Ni4IrPt3 [No. 12] by DFT (r2SCAN) => single-crystal elastic constant C44 124 GPa, single-crystal elastic constant C55 92.6 GPa, single-crystal elastic constant C66 139 GPa, single-crystal elastic constant C15 -45.0 GPa, single-crystal elastic constant C25 1.7 GPa, single-crystal elastic constant C35 23.4 GPa
LaCu4P3 [No. 129] by DFT (r2SCAN) => single-crystal elastic constant C11 171 GPa, single-crystal elastic constant C12 81.8 GPa, single-crystal elastic constant C13 87.5 GPa, single-crystal elastic constant C33 183 GPa, single-crystal elastic constant C44 72.9 GPa, single-crystal elastic constant C66 66.4 GPa
RbYGeS4 [No. 11] by r2SCAN+rVV10 (remark: elastically unstable) => single-crystal elastic constant C46 -4.6 GPa
MnGe6Se8 [No. 148] by r2SCAN+rVV10 => single-crystal elastic constant C15 1.2 GPa
MnRhIr2 [No. 123] by DFT (r2SCAN) => single-crystal elastic constant C11 413 GPa, single-crystal elastic constant C12 199 GPa, single-crystal elastic constant C13 196 GPa, single-crystal elastic constant C33 375 GPa, single-crystal elastic constant C44 191 GPa, single-crystal elastic constant C66 182 GPa
ZrCo5P2 [No. 71] by DFT (r2SCAN) => single-crystal elastic constant C44 77.1 GPa, single-crystal elastic constant C55 174 GPa, single-crystal elastic constant C66 135 GPa
C18H26K2N2O4S4 [No. 2] by r2SCAN+rVV10 => single-crystal elastic constant C44 9.7 GPa, single-crystal elastic constant C55 6.0 GPa, single-crystal elastic constant C66 13.8 GPa, single-crystal elastic constant C14 -2.2 GPa, single-crystal elastic constant C15 2.5 GPa, single-crystal elastic constant C16 -3.4 GPa
NiCu8Au2 [No. 12] by DFT (r2SCAN) => single-crystal elastic constant C44 68.0 GPa, single-crystal elastic constant C55 33.0 GPa, single-crystal elastic constant C66 78.3 GPa, single-crystal elastic constant C15 -18.8 GPa, single-crystal elastic constant C25 3.2 GPa, single-crystal elastic constant C35 14.3 GPa
CuAuAl2 [No. 25] by DFT (r2SCAN) => single-crystal elastic constant C11 122 GPa, single-crystal elastic constant C12 111 GPa, single-crystal elastic constant C13 95.5 GPa, single-crystal elastic constant C22 153 GPa, single-crystal elastic constant C23 99.7 GPa, single-crystal elastic constant C33 266 GPa
YCo2Ga5 [No. 71] by DFT (r2SCAN) => single-crystal elastic constant C44 37.4 GPa, single-crystal elastic constant C55 44.6 GPa, single-crystal elastic constant C66 62.5 GPa
Sc5SbTe4 [No. 87] by r2SCAN+rVV10 => single-crystal elastic constant C11 145 GPa, single-crystal elastic constant C12 40.4 GPa, single-crystal elastic constant C13 21.8 GPa, single-crystal elastic constant C33 168 GPa, single-crystal elastic constant C44 21.1 GPa, single-crystal elastic constant C66 37.4 GPa
BaSrGe [Pnma] by DFT (r2SCAN) => single-crystal elastic constant C44 17.5 GPa, single-crystal elastic constant C55 15.7 GPa, single-crystal elastic constant C66 20.7 GPa
Hf2Cu2In [No. 127] by DFT (r2SCAN) => single-crystal elastic constant C11 220 GPa, single-crystal elastic constant C12 68.5 GPa, single-crystal elastic constant C13 125 GPa, single-crystal elastic constant C33 139 GPa, single-crystal elastic constant C44 95.6 GPa, single-crystal elastic constant C66 81.6 GPa
CoNi4Ga5 [P4/mmm] by DFT (r2SCAN) => single-crystal elastic constant C11 211 GPa, single-crystal elastic constant C12 165 GPa, single-crystal elastic constant C13 156 GPa, single-crystal elastic constant C33 225 GPa, single-crystal elastic constant C44 101 GPa, single-crystal elastic constant C66 103 GPa
Ti4Bi2P [No. 140] by DFT (r2SCAN) => single-crystal elastic constant C11 156 GPa, single-crystal elastic constant C12 46.5 GPa, single-crystal elastic constant C13 56.3 GPa, single-crystal elastic constant C33 190 GPa, single-crystal elastic constant C44 50.6 GPa, single-crystal elastic constant C66 54.0 GPa
AgBi3S5 [C2/m] by DFT (r2SCAN) => single-crystal elastic constant C44 6.9 GPa, single-crystal elastic constant C55 22.1 GPa, single-crystal elastic constant C66 23.6 GPa, single-crystal elastic constant C15 7.0 GPa, single-crystal elastic constant C25 4.7 GPa, single-crystal elastic constant C35 14.9 GPa
Zr4MnNiP2 [No. 6] by DFT (r2SCAN) => single-crystal elastic constant C46 9.3 GPa
C14H9O10S2Yb [No. 2] by r2SCAN+rVV10 => single-crystal elastic constant C44 18.1 GPa, single-crystal elastic constant C55 23.1 GPa, single-crystal elastic constant C66 13.7 GPa, single-crystal elastic constant C14 -8.9 GPa, single-crystal elastic constant C15 -7.7 GPa, single-crystal elastic constant C16 4.6 GPa
C10H20Cl2CuN4O10 [No. 2] by r2SCAN+rVV10 => single-crystal elastic constant C24 -9.4 GPa, single-crystal elastic constant C25 -3.4 GPa, single-crystal elastic constant C26 3.6 GPa, single-crystal elastic constant C34 -8.4 GPa, single-crystal elastic constant C35 6.2 GPa, single-crystal elastic constant C36 -2.3 GPa
Ni5Sn [No. 65] by DFT (r2SCAN) => single-crystal elastic constant C44 110 GPa, single-crystal elastic constant C55 102 GPa, single-crystal elastic constant C66 107 GPa
AgRhSe4 [No. 10] by DFT (r2SCAN) => single-crystal elastic constant C46 -7.4 GPa
Ta3GeC2 [No. 194] by DFT (r2SCAN) => single-crystal elastic constant C11 386 GPa, single-crystal elastic constant C12 171 GPa, single-crystal elastic constant C13 202 GPa, single-crystal elastic constant C33 341 GPa, single-crystal elastic constant C44 152 GPa
CeHf3O8 [No. 2] by DFT (r2SCAN) => single-crystal elastic constant C24 29.7 GPa, single-crystal elastic constant C25 -6.6 GPa, single-crystal elastic constant C26 -16.7 GPa, single-crystal elastic constant C34 16.4 GPa, single-crystal elastic constant C35 14.6 GPa, single-crystal elastic constant C36 -40.3 GPa
Y2CuInS4 [No. 63] by DFT (r2SCAN) => single-crystal elastic constant C11 115 GPa, single-crystal elastic constant C12 36.7 GPa, single-crystal elastic constant C13 27.8 GPa, single-crystal elastic constant C22 84.9 GPa, single-crystal elastic constant C23 43.2 GPa, single-crystal elastic constant C33 103 GPa
TiNb2Pt [No. 131] by DFT (r2SCAN) => single-crystal elastic constant C11 394 GPa, single-crystal elastic constant C12 121 GPa, single-crystal elastic constant C13 106 GPa, single-crystal elastic constant C33 376 GPa, single-crystal elastic constant C44 77.0 GPa, single-crystal elastic constant C66 83.0 GPa
HgAsP [No. 2] by r2SCAN+rVV10 => single-crystal elastic constant C45 5.3 GPa, single-crystal elastic constant C46 -0.1 GPa, single-crystal elastic constant C56 1.2 GPa
Ag2InAsS4 [No. 1] by DFT (r2SCAN) => single-crystal elastic constant C11 46.3 GPa, single-crystal elastic constant C12 29.9 GPa, single-crystal elastic constant C13 24.6 GPa, single-crystal elastic constant C22 61.8 GPa, single-crystal elastic constant C23 34.0 GPa, single-crystal elastic constant C33 78.9 GPa
GdIr2B2 [No. 70] by DFT (r2SCAN) => single-crystal elastic constant C44 52.7 GPa, single-crystal elastic constant C55 102 GPa, single-crystal elastic constant C66 65.6 GPa
C2H6NaO3PSe [No. 14] by r2SCAN+rVV10 => single-crystal elastic constant C11 24.5 GPa, single-crystal elastic constant C12 10.6 GPa, single-crystal elastic constant C13 7.5 GPa, single-crystal elastic constant C22 13.6 GPa, single-crystal elastic constant C23 0.2 GPa, single-crystal elastic constant C33 27.4 GPa
Zr13Zn2 [No. 2] by DFT (r2SCAN) => single-crystal elastic constant C45 9.2 GPa, single-crystal elastic constant C46 8.8 GPa, single-crystal elastic constant C56 4.2 GPa
CsRbCdPb [No. 11] by DFT (r2SCAN) => single-crystal elastic constant C11 19.2 GPa, single-crystal elastic constant C12 5.8 GPa, single-crystal elastic constant C13 10.1 GPa, single-crystal elastic constant C22 17.4 GPa, single-crystal elastic constant C23 10.3 GPa, single-crystal elastic constant C33 17.2 GPa
I [No. 71] by r2SCAN+rVV10 => single-crystal elastic constant C44 6.1 GPa, single-crystal elastic constant C55 6.2 GPa, single-crystal elastic constant C66 4.8 GPa